{"formula": "MgSn3Zn2O6", "sg": "Pm, No. 6", "case": "-0.5% (001) biaxial strain", "xc": "PBE+D3(BJ)", "E_strain [meV/atom]": 0.345, "half-trace of the in-plane stress tensor (compression negative) [GPa]": -0.532}
{"formula": "PdNi3Si4", "sg": "Pm", "case": "+2% biaxial strain in the (100) plane, other dimensions held", "xc": "DFT (PBE)", "remark": "doubtful", "E_strain [meV/atom]": 10.04}
{"formula": "K2PdCl4 (potassium tetrachloropalladate(II))", "sg": "P4/mmm, No. 123", "case": "+1.5% (001) biaxial strain, out-of-plane dimension fixed", "xc": "r2SCAN meta-GGA", "E_strain [meV/atom]": 0.984, "half-trace of the in-plane stress tensor (compression negative) [GPa]": 0.533}
{"formula": "wurtzite aluminum arsenide", "sg": "P63mc, No. 186", "case": "+1% (0001) biaxial strain", "xc": "CHGNet 0.3.0 (machine-learned potential)", "E_strain [meV/atom]": 0.853, "half-trace of the in-plane stress tensor (compression negative) [GPa]": 0.493}